| compound | system | functional | remark | log₁₀(k_1/s⁻¹), forward step, per site with θ = 1 for each adsorbed reactant, T = 200 °C | log₁₀(k_1/s⁻¹), forward step, per site with θ = 1 for each adsorbed reactant, T = 300 °C | log₁₀(k_1/s⁻¹), forward step, per site with θ = 1 for each adsorbed reactant, T = 400 °C |
|---|---|---|---|---|---|---|
| surface reaction of adsorbed MoO₂Cl₂ with adsorbed H, giving adsorbed MoO₂Cl and HCl, on Si-terminated tetragonal MoSi₂(112) carrying 7.3 pre-adsorbed H per nm² | in-plane cell area 1.24 nm² | harmonic transition-state theory on rev-vdW-DF2 | this method missed its lab check on clean surfaces' barriers; the surface itself rearranges; the layer rearranges into a higher form than its reference, and a lower one may exist; an adsorbed state may be short-lived; it may split as it lands; the barrier may be far too high, as the path may not begin at the reactant's lowest pose; may be too fast, as any rise to the separated fragments isn't counted | -16.8 | -11.4 | -7.7 |